Computed values

formula & symmetry & case & method & result \\
\hline
PdAg$_2$Se & Cmcm & under biaxial strain of -2.25% in the (001) plane, other dimensions fixed & DFT (LDA) & mean density of states in a window of roughly ±0.2 eV centred on E$_F$ 0.134 states/eV per atom \\
MgRePd$_6$ & I4mm & - & BEEF-vdW & mean density of states in a window of roughly ±0.2 eV centred on E$_F$ 0.828 states/eV per atom \\
CaNbB$_4$ & P6/mmm & - & DFT (PBEsol) & mean density of states in a window of roughly ±0.2 eV centred on E$_F$ 0.323 states/eV per atom; Hill-averaged shear modulus G$_H$ 190.2 GPa; Young's modulus (Voigt–Reuss–Hill average) 430.6 GPa; elastic modulus C$_{11}$ 510.8 GPa; elastic modulus C$_{12}$ 52.40 GPa; elastic modulus C$_{13}$ 70.32 GPa \\
SrIrGe$_3$ & I4mm & +0.75% uniaxial strain parallel to [110] & DFT (r2SCAN) & mean density of states in a window of roughly ±0.2 eV centred on E$_F$ 0.324 states/eV per atom; E$_{strained}$ − E$_{unstrained}$ 0.346 meV atom⁻¹; longitudinal stress in uniaxial tension (+) or compression (−) 0.794 GPa \\